Task: estimate the PBE0-D3(BJ) result for the gas-phase reaction Be(NEtMe)2 → Be(NEtMe) + NEtMe.
Answer: length of the Be-N bond to the dissociating ligand before dissociation 1.511 angstrom, total bond order to the leaving ligand (Wiberg-Mayer analysis) 0.51, relaxed force constant (1/compliance constant) of the scissile bond 427 N/m, q$_{Bader}$(leaving ligand) in the reactant -0.84 e and non-ZPE-corrected dissociation energy to fragments in their unrelaxed geometries 424 kJ mol⁻¹